- amorphous InGaZnO4 (cooled at 270 K/ps), Zn atom (neighbours O at 1.90, 2.04 and 2.12 Å; H at 1.66 Å; nearest metal Ga at 2.79 Å; 1.66 Å from the defect) at an O vacancy holding one H (charge +1; as H on metal; the missing O was bonded to 1 In and 3 Zn; nearest metals Zn at 1.9 Å, Zn at 1.9 Å, Zn at 2.3 Å, In at 2.4 Å and Ga at 3.6 Å): r²SCAN ΔSCF (remark: not checked against measurements; a learned potential made the glass; without the cell's charged background, about 0.2 eV higher per unit of positive charge) Zn 2p core-level shift (CLS) from the mean Zn binding energy in the pristine film 0.87 eV